crystal; method; remark; ΔE_seg (reference: most stable solute site in bulk W, negative = segregation favored) [eV]
B diffusion along the Σ11 (113)[1-10] symmetric tilt grain boundary in bcc W; DFT (r2SCAN); this method missed its lab check; -4.47